DFT results

zirconium silicide (ZrSi2) (space group #63), O trapped at a vacancy of Zr, O at a site neighboring 2 Si by r²SCAN+rVV10 on rescaled r²SCAN geometries (remark: not checked against measurements) => binding energy of interstitial O to the vacancy (positive if they attract, without zero-point energy) 0.70 eV, binding energy of interstitial O to the vacancy (positive if they attract, with zero-point energy from r2SCAN) 0.70 eV